{"formula": "a-InGaZnO4 at a low density of 5.53 g/cm³", "case": "In atom (bonded to 5 O; 2.60 Å from the defect) at interstitial H (charge +1; as a hydroxyl; nearest metals In at 2.6 Å, In at 2.6 Å, In at 2.7 Å, Ga at 2.8 Å and Ga at 2.8 Å)", "xc": "LAK on r2SCAN geometries", "remark": "such values missed their lab check, which had only other elements; a learned potential made the glass; includes a lasting rearrangement of the glass", "¹¹⁵In quadrupole coupling C_Q (eQV_zz/h) [MHz]": 248}